{"compound": "Bi2SnBa", "system": "(001) thin film, about 9 Å thick (on the ordered crystal's own axes), with As for the outermost Bi", "method": "DFT-HSE06", "computed electronic band gap [eV]": 0.00}